Calculated properties

| formula | space group | case | theory | remark | result |
|---|---|---|---|---|---|
| clean RuAl(110) | - | surface Ru atom (bonded to H, 6 Al and 4 Ru; level with the adsorbate-free surface's top heavy atom) beside intact adsorbed (2,4-dimethylpentadienyl)(ethylcyclopentadienyl)ruthenium, coverage 1.00 per nm² | r2SCAN ΔSCF on r2SCAN+rVV10 geometries | its lab check passed, but had no case like this; partly dissociated, with a bond stretched by over 18% | Ru 3d5/2 core-level shift with respect to the substrate line -0.20 eV; Ru 3d5/2 initial-state shift vs. the substrate line -0.13 eV; ΔBE_final(Ru 3d5/2) vs. substrate peak -0.07 eV |
| amorphous In-Ga-Zn-O (In:Ga:Zn = 3:1:1) | - | Zn atom (bonded to 4 O at 1.88 to 2.01 Å), defect-free, quenched sample 6 | LAK on r2SCAN geometries | such values missed their lab check; a learned potential made the glass | ⁶⁷Zn quadrupolar coupling constant C_Q 20.5 MHz |
| a shorted capacitor of wurtzite Al0.75Sc0.25N (0001) between V(110) electrodes | - | 8 cation planes thick, ordered alloy with zigzag chains of the rarer cation, bcc V strained to fit the film, single domain, planes counted from the interface that the polarization points away from | r2SCAN+rVV10 | not checked against measurements; the electrode is strained by up to 5.3%; an interface reacted | out-of-plane polar cation–anion displacement δz in cation plane 1 1.17 Å; out-of-plane polar cation–anion displacement δz in cation plane 2 0.56 Å; out-of-plane polar cation–anion displacement δz in cation plane 3 0.56 Å; out-of-plane polar cation–anion displacement δz in cation plane 4 0.56 Å; out-of-plane polar cation–anion displacement δz in cation plane 5 0.57 Å; out-of-plane polar cation–anion displacement δz in cation plane 6 0.57 Å |
| gaseous COCl2 | - | name: carbonyl chloride | binary-encounter-Bethe (BEB) theory on G0W0 levels//ωB97X-D3(BJ) | this method missed its lab check | peak electron-impact total ionization cross section (TICS) 9.30 Å² |
| wurtzite GaN | - | oxygen–hydrogen defect pair (O(N)–Hᵢ), net spin 1 μB at charge +1 and 0 μB at charge 0, in a metastable form at charge +1 | HSE06 | one charge is never the lowest (negative U); the pair isn't bound at some charges; such values missed their lab check | lattice relaxation energy in charge state +1, starting from the relaxed structure of charge state 0 0.91 eV; HR factor, q = +1, starting at the q = 0 geometry 22; effective phonon frequency ħΩ for charge state +1 in the +1/0 configuration coordinate diagram 38 meV; lattice relaxation energy in charge state 0, starting from the relaxed structure of charge state +1 1.23 eV; HR factor, q = 0, starting at the q = +1 geometry 25; effective phonon frequency ħΩ for charge state 0 in the +1/0 configuration coordinate diagram 47 meV |
| amorphous Si₃N₄ with surface NH₂ (4.3 nm⁻²) and NH (4.3 nm⁻²) | - | band of the symmetric C-H stretch of CH3 bonded to N (mixed with the C-H stretch of CH3 bonded to N; the lower in wavenumber of 2 such; 4 modes per cell) at the reacting site after the step N-H* + Hf(NMe2)4 → N-Hf(NMe2)3* + HNMe2, 1.2 nm² cell | rev-vdW-DF2 | not checked against measurements; one small patch, and a learned potential made the glass; the product may have lower forms | IR intensity per cell with the field normal to the surface 150 km/mol |
| a shorted capacitor of wurtzite Al0.67Sc0.33N (0001) between Ti-ended TiN(111) electrodes | - | 8 cation planes thick, ordered alloy with zigzag chains of the rarer cation, rock-salt TiN strained to fit the film, abrupt single-domain model, with Al in place of all the outermost cations at its top interface, polarized away from the top interface | r2SCAN+rVV10 | the same calculation in HSE06 missed its lab check; the electrode is strained by up to 5.6% | electron barrier Φe at the interface with negative bound polarization charge 0.71 eV; electron barrier Φe at the interface with positive bound polarization charge 1.81 eV; hole barrier height for polarization directed away from the interface 2.78 eV; φBp at the interface where P points from the film into the electrode 1.69 eV |
| a-InGaO (In:Ga = 1:5) | - | O atom (bonded to 2 In and 2 Ga; 3.84 Å from the defect) at interstitial H (charge -1; as a hydroxyl; nearest metals Ga at 2.2 Å, Ga at 2.3 Å, Ga at 2.3 Å, Ga at 2.6 Å and Ga at 2.7 Å) | r2SCAN | such values missed their lab check; a learned potential made the glass; metals trap two of the electrons, and in HSE06 such forms are almost never as stable as charge +1; includes a lasting rearrangement of the glass | C_Q (e²qQ/h) of ¹⁷O 3.67 MHz; quadrupole asymmetry parameter η 0.73 |
| KTaO₃ | Pm3̄m | cubic perovskite structure, in tension along [110], other stresses relaxed | r2SCAN | this method missed its lab check; run without spin, though a magnetic state lies lower at the highest stress; in r2SCAN an instability sets in before the peak | tensile σ_ideal (first true-stress peak) 62.5 GPa; ideal strength normalized by Young's modulus 0.205 |
| c-Si | - | gold–boron defect pair (Au(Si)–B(Si)), in its lowest form at each charge | HSE06 | - | ΔE^f (q = +1, EF = Ev, hydrostatic, ΔV/V0 = -1.5%) -137 meV; ΔE^f (q = +1, EF = Ev, hydrostatic, ΔV/V0 = +1.5%) 129 meV; ΔE_form (-1% strain, uniaxial stress ∥ [110], q = +1, EF at VBM, most stable orientation) -21 meV; ΔE_form (+1% strain, uniaxial stress ∥ [110], q = +1, EF at VBM, most stable orientation) 34 meV |
| ZrC | Fm3̄m | substitutional titanium on the zirconium site (Ti(Zr)), rich limits set by the pure elements or spontaneous vacancies, ignoring other compounds | optB86b-vdW on r2SCAN geometries | not checked against measurements | solution energy of Ti under Zr-rich conditions, relative to bulk Ti -0.20 eV; solution energy of Ti under C-rich conditions, relative to bulk Ti -1.39 eV |
| rock-salt MgO | - | gallium–vacancy defect pair (Ga(Mg)–V(O)), charge 0, spin 1/2, about C4v symmetry, nucleus: O with 6 Mg at 2.10 to 2.11 Å, 4.51 Å from the atom with the most spin, mean of 4 alike | HSE06 | the sign means little, as η is near 1 | ¹⁷O quadrupole coupling constant -0.18 MHz; η 0.95 |
| short-circuited W(110)/ZrO₂(001)/W(110) capacitor with a polar Pca2_1 film | - | 8 cation planes thick, bcc W strained to fit the film, abrupt single-domain model, polarization counted from cubic fluorite, with 1/2 O removed and 1/2 N added for each outermost cation at its top interface, polarized away from the top interface | LDA on r2SCAN+rVV10 geometries | not checked against measurements | electric field across the film thickness (negative when opposing the polarisation) 2.2 MV/cm |
| amorphous In-Ga-Zn oxide (In:Ga:Zn = 1:4:1) | - | Zn atom (bonded to 4 O; 2.38 Å from the defect) at interstitial H (charge +1; as a hydroxyl; nearest metals Zn at 2.4 Å, Ga at 2.5 Å, Ga at 2.5 Å, In at 2.7 Å and In at 2.8 Å) | HSE06 on r2SCAN geometries | such values missed their lab check; a learned potential made the glass | ⁶⁷Zn quadrupolar coupling constant C_Q -15.4 MHz |
| Pt(CH₃)₂(CO)₂ + HI → PtH(CH₃)₂I(CO)₂ (gas phase, oxidative addition) | - | - | CCSD(T)//ωB97X-D3(BJ) | the same calculation in ωB97M-V missed its lab check on activation energies; its basis overbinds saddles with such heavy atoms, so the barrier is probably too low | 298 K activation enthalpy for the singlet channel measured from the separated-reactant asymptote 66.3 kJ mol⁻¹ |
| Si0.5Ge0.5(100)-(2×1), with one H on each dimer atom | - | C atom (in C2H5Zn; bonded to 2 H, C and Zn) of the adsorbed product of the step Si-H* + ZnEt2 → Si-ZnEt* + C2H6, coverage 0.82 per nm² | HSE06 ΔSCF on r2SCAN+rVV10 geometries | not checked against measurements; one random arrangement of the alloy; the product may have lower forms | CLS of C 1s relative to C bonded to 2 H, C and Zn in diethylzinc vapour -1.09 eV |
| interstitial O near the interface of amorphous HfO2 on amorphous SiO2 | - | 5.0 Å into the amorphous SiO2 from interface 1, bonded to 1 O + 1 Si at charge 0, bonded to 2 Si at charge -2, Fermi level at the VBM of amorphous HfO2, against O2 molecules | r2SCAN | one site in one model; not checked against measurements | defect formation energy in charge state 0 1.16 eV; defect formation energy in charge state -1 3.72 eV; defect formation energy in charge state -2 6.45 eV |
| hydroxylated hexagonal-phase La₂O₃ (0001) (OH coverage = 10.0 nm⁻²) | - | reaction OH* + aniline → NHPh* + H2O (surface group's replacement), 1.20 nm² cell | r2SCAN+rVV10 | the product isn't quite the equation's | d_La-N (new bond, final state) 2.70 Å |
| an adlayer of CHC on Al-terminated Ni2Al3(10-11) | - | 1.21 nm² cell | RPBE//rev-vdW-DF2 | not checked against measurements; the surface itself rearranges; at best metastable in rev-vdW-DF2 | ΔEf per adsorbate at 9.1 nm^-2 vs. CH₄(g) and H₂(g), mean 4.22 eV; ΔEf per adsorbate at 10.8 nm^-2 vs. CH₄(g) and H₂(g), mean 4.50 eV |
| a-InGaO (In:Ga = 1:1) | - | Ga atom (bonded to 4 O; 2.88 Å from the defect) at an O vacancy with one H 3.3 Å away (charge -1; as H on metal; the missing O was bonded to 1 In and 2 Ga; the metals nearest to the vacant site are In at 1.5 Å, Ga at 1.7 Å, Ga at 2.7 Å, Ga at 3.5 Å and In at 3.7 Å) | LAK on r2SCAN geometries | such values missed their lab check; a learned potential made the glass; metals trap two of the electrons, and in HSE06 such forms are almost never as stable as charge +1 | C_Q (e²qQ/h) of ⁷¹Ga 31.2 MHz |
| TaN | Fm3̄m | freestanding (100) thin film (t = 1.1 nm), 5 atomic layers | RPBE on rescaled r2SCAN geometries | - | DOS at EF 0.538 states/(eV atom) |
| C-for-Si substitution at the CSL interface of tetragonal MoSi₂(110) and WC-type TaN(0001) (Ta-terminated) | - | substituting for Si 0.3 Å from the interface plane, one solute atom per 0.71 nm², matched at 4:9 surface cells, rotated by 0.1°, TaN strained by 2.8% and 2.5% | r2SCAN | not checked against measurements; an idealized interface, with no sites tried inside the TaN; the solute relaxes over 1 Å off that site | impurity segregation energy with respect to a substitutional lattice site in bulk MoSi₂ (negative if bound) -2.20 eV |
| inward diffusive transport of sulfur at the stepped (101̄5)-oriented Ru surface | - | 1.0 S atoms/nm², from its most stable site on the surface to that up to 2.15 Å deep | r2SCAN+rVV10 + harmonic transition-state theory on rescaled rev-vdW-DF2 geometries and vibrations | not checked against measurements; the saddle leads to a state with a displaced host atom | log10 k (k in s⁻¹) at 200 °C -40.4; log10 k (k in s⁻¹) at 300 °C -31.2; log10 k (k in s⁻¹) at 400 °C -24.8 |
| single Co adatom on clean ZrN(100) | - | - | transition-state theory on rev-vdW-DF2 with r2SCAN+rVV10's prefactor | the same calculation in r2SCAN+rVV10 missed its lab check on barriers; the program warned about an electronic state | per-path rate constant for hopping in the lowest-barrier direction at 25 °C 0.027 s⁻¹; per-path rate constant for hopping in the lowest-barrier direction at 100 °C 20 s⁻¹; per-path rate constant for hopping in the lowest-barrier direction at 250 °C 39000 s⁻¹; per-path rate constant for hopping in the lowest-barrier direction at 400 °C 2.5e+06 s⁻¹ |
| AlN(10-10), with one NH2 on each top Al and one H on each top N | - | N atom (in H7N3Ta; bonded to 3 H and Ta) of the adsorbed product of the step N-H* + N-Ta(NH2)4* → (N)2Ta(NH2)3* + NH3 (earlier: TaCl5 binds at N-H and loses Cl as HCl, then NH3 replaces the grafted group's Cl with NH2, releasing HCl (four times)), coverage 1.08 per nm² | PBEsol ΔSCF on r2SCAN+rVV10 geometries | its lab check passed, but had no case like this; one NH2 had gained or lost an atom beforehand, which the equation doesn't show; the product may have lower forms | BE(N 1s) relative to E_vac of the surface prior to adsorption (single-line experimental calibration) 405.29 eV; N 1s core-level shift with respect to the substrate line 4.35 eV |
| the aqueous cleavage of the Ge-Ge bond of Ge(OH)2-Ge on an edge of a ten-atom cage cut from germanium and capped with H, as on a (100) face (a cluster model of germanium) by F⁻ | - | 3 further explicit waters, etchant at 1 mol/L, associative path | ωB97M-V/C-PCM//B3LYP-D4 | this method missed its lab check | product-complex free energy at 25 °C, referenced to the free reactants 56.5 kJ mol⁻¹ |
| bare wurtzite ZnO(10-10) | - | surface Zn atom (bonded to 3 O, and to N of the adsorbate; 0.1 Å below the adsorbate-free surface's top heavy atom) beside the adsorbed product of the step SiH(NMe2)3 → SiH(NMe2)2* + NMe2*, coverage 0.75 per nm² | r2SCAN on r2SCAN+rVV10 geometries | the product may have lower forms | net Bader charge of the zinc atom in the ground state 1.24 e; Bader charge of Zn with the core hole (hole charge included) 1.80 e |
| Rh | Fm-3m | cleavage through a sheet of interstitial He in the (111) plane, 4.0 He per nm² or 1 per 4 primitive cells of the plane, neutral cell, cut between atomic planes 2.19 Å apart, with He in the crystal before cleaving | r2SCAN | r2SCAN probably overstates the clean faces' magnetism | net Bader charge of helium -0.09 e; minimum He-Rh distance 1.741 Å; expansion perpendicular to the sheet 0.27 Å |
| bare Cu(111) | - | C atom (bonded to 3 H and C; C-C 1.51 Å; one of 6 alike) of intact adsorbed Ti(OiPr)4, coverage 0.67 per nm² | r2SCAN on r2SCAN+rVV10 geometries | the hole is probably overscreened in this small cell | Bader charge of C with the core hole (hole charge included) -1.13 e; number of electrons gained by the adsorbate on core-hole formation from Bader analysis, which overestimates the charge transfer 0.38 |
| an In vacancy near the interface of pseudomorphic In0.5Ga0.5As on InP(001) | - | 8.1 Å into the In0.5Ga0.5As from interface 1, at a site bonded to 4 As | HSE06 | one site in one model; the defect moves or rebonds away from this site; not converged with the cell's size; this method missed its lab check | U_eff (q = +2) -0.46 eV; U_eff (q = +1) 0.98 eV; U_eff (q = 0) -0.50 eV |
| the gas-phase protolysis Co(CH2CHCH2)(CO)3 + H2O2 → Co(OOH)(CO)3 + CH3CHCH2 | - | - | ωB97M-V//ωB97X-D3(BJ) | - | Eckart tunnelling correction κ (triplet path, highest transition state, 100 °C) 3.4; Eckart tunnelling correction κ (triplet path, highest transition state, 200 °C) 2; Eckart tunnelling correction κ (triplet path, highest transition state, 300 °C) 1.6; Eckart tunnelling correction κ (triplet path, highest transition state, 400 °C) 1.4 |
| amorphous InGaZnO₄ with a low mass density of 5.53 g cm⁻³ | - | Ga atom (bonded to 4 O; to 5 O without the defect; 2.07 Å from the defect) at an O vacancy with one H 4.3 Å away (charge +1; as H on metal; the missing O was bonded to 3 Ga and 1 Zn; the metals nearest to the vacant site are Ga at 2.1 Å, Zn at 2.2 Å, Ga at 2.4 Å, Ga at 2.5 Å and Ga at 3.1 Å) | LAK on r2SCAN geometries | such values missed their lab check; a learned potential made the glass; the structure isn't a minimum in HSE06 | C_Q (e²qQ/h) of ⁷¹Ga -11.6 MHz |